[r2SCAN+D4+SOC] Cd5S3Te2 (R3m), I substituting for S (site 2 of 3), 1 in 12 (remark: doubtful: it includes the strain energy of another functional's geometry): substitution energy E_sub = 1.12 eV
[v2-sregTM] Sr4HfO6 (R-3c), neutral Sr vacancy (8-fold site), 44-atom cell: theoretical largest energy gap near the Fermi level = 3.550 eV, theoretical E_LUMO − E_HOMO = 0.000 eV
[PET-OMat-S (machine-learned potential)] Mg₂FeGa₃ (Cmcm): wavenumber of the lowest-lying optical phonon at the Brillouin zone centre (negative if imaginary) = 63.80 cm^-1
[PBEsol] skutterudite RhAs₃, substitutional Fe impurity at the Rh site (Fe_{Rh}), substituted fraction x = 1/8: substitution energy E_sub = 0.83 eV